First-principles data

DFT-r2SCAN run on LuCd2InS4 (P-3m1) finished: ε_elec from r2SCAN = 6.69
DFT-r2SCAN run on cooperite (PtS) finished: average electron effective mass = 0.98 m_0
DFT-PBEsol run on CsRhPd2Sb2 (#164), wavelength: 633, thickness: 10 finished: b* (yellowness/blueness) = 6, chroma √(a*² + b*²) = 11, total solar absorptance of a smooth, flat surface = 49 %, visible light transmittance of a film 10 nm thick = 51 %, hyperbolic bandwidth = 0.84 eV, ΔR between polarizations at 633 nm = 26 points
r2SCAN+rVV10 run on GaAsO4 (#14) finished: magnetic moment = 0.0 μB/atom
DFT-r2SCAN run on Tm4IrHg3 (P4/mmm) finished: cell volume per atom = 23 Å³ per atom
DD-r2SCANH with spin-orbit coupling run on gamma-CuI finished: calculated band-gap energy = 2.8 eV [expt.: band gap = 3.0 eV]
DFT-r2SCAN run on NaBa2Cu3As3 (P-62m) finished: crystal density = 5.51 g/cm^3, signed distance to the hull of all other phases (positive above) = 14 meV/atom, cohesive energy per atom = 3.54 eV per atom, DOS at EF = 0.20 per eV per atom
DFT-PBEsol run on Sr2Mg2In (#71), wavelength: 350, thickness: 10 finished: lowest plasma energy Ep over electric-field directions = 3.19 eV, plasma frequency anisotropy ωp,mid/ωp,max along the principal axes = 0.90, optical reflectance for 350 nm light = 49 %, negative of the ratio of the real to the imaginary part of the permittivity at 350 nm = 0.61, CIE 1976 lightness (L*) = 84, a* value = 0.00
DFT-r2SCAN run on GeSi4Te2 (R-3m) finished: formation enthalpy = 0.1 eV per atom
r2SCAN+rVV10 run on ZrBeSi (#187) finished: crystal density = 4.91 g/cm^3, signed distance to the hull of all other phases (positive above) = -103 meV/atom, cohesive energy per atom = 5.69 eV per atom, DOS at EF = 0.10 per eV per atom [expt.: ZrBeSi (filled NiAs type, P63/mmc): density = 4.95 g/cm³ (X-ray diffraction)]
DFT-r2SCAN run on HoBi2RhO6 (#146) finished: crystal density = 9.24 g/cm^3, signed distance to the hull of all other phases (positive above) = 100 meV/atom
r2SCAN+rVV10 run on InTeBr (#14) finished: lowest optical phonon frequency at Γ = 29 cm⁻¹, ω_max(Γ) with LO–TO splitting = 224 cm⁻¹
anisotropic Eliashberg theory in PBEsol run on Nb3GaB4 (#187) finished: anisotropic Eliashberg Tc = 0.3 K
rev-vdW-DF2 run on ScOI (Pmmn) finished: formation enthalpy = -2.7 eV per atom
DFT-HSE06 run on orthorhombic NbO(PO4) (Pnma) finished: calculated band-gap energy = 3.8 eV
DFT-r2SCAN run on Sc3SbO6 (#147) finished: high-frequency dielectric constant ε∞ = 4.16